{"compound": "aqueous cleavage of the Si-O bond of Si(OH)3-OAs(OH)2 (a cluster model of arsenic-doped oxide) by two HF", "system": "associative reaction path, 1 M etchant as a preformed complex, 3 added explicit waters", "method": "ωB97M-V/SMD//B3LYP-D4", "remark": "this method missed its lab check; the change with temperature is unreliable", "Gibbs energy barrier at 80 °C (largest rise from the reactants or any minimum reached first) [kJ/mol]": 65.9, "log10 of the Eyring rate per bond in s⁻¹ (80 °C, 1 mol/L of preassociated etchant)": 3.1}
{"compound": "the aqueous cleavage of the Si-N bond of Si(OH)3-NHSi(NH2)3 (a cluster model of silicon nitride) by HF2⁻", "system": "3 further explicit waters, etchant at 1 mol/L, associative path", "method": "ωB97M-V/SMD//B3LYP-D4", "remark": "this method missed its lab check; the change with temperature is unreliable; ωB97M-V's Si-N barriers are far below those from measured etch rates", "Gibbs energy barrier at 80 °C (largest rise from the reactants or any minimum reached first) [kJ/mol]": 64.4, "log10 of the Eyring rate per bond in s⁻¹ (80 °C, 1 mol/L of etchant)": 3.3}
{"compound": "the aqueous cleavage of the Si-N bond of Si(OH)3-NHSiH3 (a cluster model of silicon nitride) by HF2⁻", "system": "4 further explicit waters, etchant at 1 mol/L, associative path", "method": "ωB97M-V/SMD//B3LYP-D4", "remark": "this method missed its lab check; the change with temperature is unreliable; ωB97M-V's Si-N barriers are far below those from measured etch rates", "Gibbs energy barrier at 80 °C (largest rise from the reactants or any minimum reached first) [kJ/mol]": 61.8, "log10 of the Eyring rate per bond in s⁻¹ (80 °C, 1 mol/L of etchant)": 3.7}
{"compound": "F⁻-induced Ta–O bond scission in the Ta2O5 model cluster TaO(OH)2-OTaO(OH)2 in water", "system": "plus 6 explicit H2O, etchant conc. 1 M, route beginning with attachment of the incoming group to the metal", "method": "ωB97M-V/SMD//B3LYP-D4", "remark": "this method missed its lab check; the change with temperature is unreliable; the metal has fewer neighbors than in many solids, so may react far more easily than its film; the metal may hold too few waters; ωB97M-V's barriers on metals are below measured ones; forms with a further bridge, which can be much lower, were left out", "Gibbs energy barrier at 80 °C (largest rise from the reactants or any minimum reached first) [kJ/mol]": 56.2, "log10 of the Eyring rate per bond in s⁻¹ (80 °C, 1 mol/L of etchant)": 4.5}
{"compound": "Si-H oxidation in SiH2(SiH3)-H by H2O2 with F⁻ in water (Si cluster model)", "system": "3 extra explicit H2O, preassociated etchant at 1 mol/L, multistep oxidation", "method": "ωB97M-V/SMD//B3LYP-D4", "remark": "this method missed its lab check; the change with temperature is unreliable", "Gibbs energy barrier at 80 °C (largest rise from the reactants or any minimum reached first) [kJ/mol]": 134.0, "log10 of the Eyring rate per bond in s⁻¹ (80 °C, 1 mol/L of preassociated etchant)": -6.9}
{"compound": "Si–Ge bond cleavage in SiH2(OH)-GeH3 (SiGe cluster model) by HF2⁻ and NH4⁺ in aqueous solution", "system": "associative reaction path, 1 M etchant as a preformed complex, 3 added explicit waters", "method": "ωB97M-V/SMD//B3LYP-D4", "remark": "this method missed its lab check; the change with temperature is unreliable; ωB97M-V's barriers for Ge and SiGe are far above those from measured etch rates", "Gibbs energy barrier at 80 °C (largest rise from the reactants or any minimum reached first) [kJ/mol]": 67.4, "log10 of the Eyring rate per bond in s⁻¹ (80 °C, 1 mol/L of preassociated etchant)": 2.9}
{"compound": "wet-etch step in which aqueous OH⁻ breaks the Ge-Si bond of the SiGe cluster model GeH2(SiH3)-SiH3", "system": "1 explicit waters beyond the reactants, c(etchant) = 1 mol/L, direct, no adduct", "method": "ωB97M-V/SMD//B3LYP-D4", "remark": "this method missed its lab check; the change with temperature is unreliable; with so few waters the barrier may be far off; ωB97M-V's barriers for Ge and SiGe are far above those from measured etch rates", "Gibbs energy barrier at 80 °C (largest rise from the reactants or any minimum reached first) [kJ/mol]": 104.1, "log10 of the Eyring rate per bond in s⁻¹ (80 °C, 1 mol/L of etchant)": -2.5}
{"compound": "Si-O bond breaking by H2O in the water-solvated Si(OH)2F-OSi(OH)3 cluster model of SiO2", "system": "no further explicit waters, etchant at 1 mol/L, associative path", "method": "ωB97M-V/SMD//B3LYP-D4", "remark": "this method missed its lab check; the change with temperature is unreliable", "Gibbs energy barrier at 80 °C (largest rise from the reactants or any minimum reached first) [kJ/mol]": 133.3, "log10 of the Eyring rate per bond in s⁻¹ (80 °C, in pure water)": -6.8, "Gibbs energy barrier at 160 °C (largest rise from the reactants or any minimum reached first) [kJ/mol]": 142.0, "log10 of the Eyring rate per bond in s⁻¹ (160 °C, in pure water)": -4.2}
{"compound": "Si–N bond cleavage by aqueous HF2⁻ in the silicon nitride cluster model Si(NH2)2(OH)-NHSiH3", "system": "no further explicit waters, etchant at 1 mol/L, associative path", "method": "ωB97M-V/SMD//B3LYP-D4", "remark": "this method missed its lab check; the change with temperature is unreliable; probably overstates the barrier, as another protonated group would leave first; with so few waters the barrier may be far off; ωB97M-V's Si-N barriers are far below those from measured etch rates", "Gibbs energy barrier at 80 °C (largest rise from the reactants or any minimum reached first) [kJ/mol]": 70.1, "log10 of the Eyring rate per bond in s⁻¹ (80 °C, 1 mol/L of etchant)": 2.5}
{"compound": "aqueous cleavage of the Si-O bond of Si(CH3)2(OH)-OSiH3 (a cluster model of a low-k organosilicate) by HO2⁻ with its O-O bond intact", "system": "explicit solvation by 3 further H2O, 1 mol dm⁻³ etchant, by an associative mechanism", "method": "ωB97M-V/SMD//B3LYP-D4", "remark": "this method missed its lab check; the change with temperature is unreliable", "Gibbs energy barrier at 80 °C (largest rise from the reactants or any minimum reached first) [kJ/mol]": 63.9, "log10 of the Eyring rate per bond in s⁻¹ (80 °C, 1 mol/L of etchant)": 3.4}
{"compound": "aqueous cleavage of the B-O bond of BF2-OSi(OH)3 (a cluster model of borosilicate glass) by two HF", "system": "associative reaction path, 1 M etchant as a preformed complex, 3 added explicit waters", "method": "ωB97M-V/SMD//B3LYP-D4", "remark": "this method missed its lab check; the change with temperature is unreliable; rough, as its top isn't a saddle", "Gibbs energy barrier at 80 °C (largest rise from the reactants or any minimum reached first) [kJ/mol]": 75.0, "log10 of the Eyring rate per bond in s⁻¹ (80 °C, 1 mol/L of preassociated etchant)": 1.8}
{"compound": "Si–O bond-breaking step in the wet etching of SiO2 (modeled by the Si(OSiH3)(OH)2-OH cluster) by aqueous HO2⁻ with retention of the etchant's O–O bond", "system": "explicit solvation by 3 further H2O, 1 mol dm⁻³ etchant, by an associative mechanism", "method": "ωB97M-V/SMD//B3LYP-D4", "remark": "this method missed its lab check; the change with temperature is unreliable", "Gibbs energy barrier at 80 °C (largest rise from the reactants or any minimum reached first) [kJ/mol]": 72.8, "log10 of the Eyring rate per bond in s⁻¹ (80 °C, 1 mol/L of etchant)": 2.1}